Within r²SCAN+U shifted to the HSE06 gap, alpha-Fe2O(PO4) is found to have a n_a(589 nm) of 2.41, a refractive index at 589 nm for light polarized along b of 2.19 and a n (E ∥ c, λ = 589 nm) of 1.97.
Within r²SCAN shifted to the HSE06 gap, Ba2Zn2As2O [C2/m, monoclinic] is found to have an index of refraction at 589 nm approximately perpendicular to the bc-plane of 3.07, a n at 589 nm along the indicatrix axis 6° from the crystallographic c axis of 3.41 and a refractive index at 589 nm for light polarized along b of 3.53.
PbMnCl6 [R-3m, rhombohedral] was studied in r²SCAN+U+rVV10 shifted to the HSE06 gap, where its real part of the refractive index at 589 nm with the electric field perpendicular to c equals 2.78 and its n (E ∥ c, λ = 589 nm) equals 3.10.
CoSn(PO4)2 [P21/m, monoclinic] was studied in r²SCAN+U shifted to the HSE06 gap, where its refractive index at 589 nm for light polarized along b equals 1.74, its refractive index at 589 nm in a direction 29° from the a axis equals 1.74 and its n at 589 nm along the indicatrix axis 28° from the crystallographic c axis equals 1.76.
CdCN3H6Br3 [C2/c, monoclinic] was studied in r²SCAN+rVV10 shifted to the HSE06 gap, where its index of refraction at 589 nm approximately perpendicular to the bc-plane equals 1.75, its n at 589 nm along the indicatrix axis 3° from the crystallographic c axis equals 1.85 and its refractive index at 589 nm for light polarized along b equals 1.86.
Within r²SCAN shifted to the HSE06 gap, La2AgInS5 [Cmc21, orthorhombic] is found to have a n_a(589 nm) of 2.89, a refractive index at 589 nm for light polarized along b of 2.88 and a n (E ∥ c, λ = 589 nm) of 2.93.
RbGe3As3 [Pnma] was studied in r²SCAN+rVV10 shifted to the HSE06 gap, where its n_a(589 nm) equals 3.85, its refractive index at 589 nm for light polarized along b equals 4.41 and its n (E ∥ c, λ = 589 nm) equals 3.60.
Within r²SCAN+U shifted to the HSE06 gap, Ba2MgMo4O10(SeO3)4 [P1] is found to have a n at 589 nm along the indicatrix axis 42° from the crystallographic c axis of 2.11, a n(589 nm) at 15° from the b axis of 2.12 and a refractive index at 589 nm in a direction 10° from the a axis of 2.16.